Crystal	Space group	Theory	Volume [Å3/atom]
TiMoCAs	P$\bar{6}$m2, no. 187	r2SCAN-L	13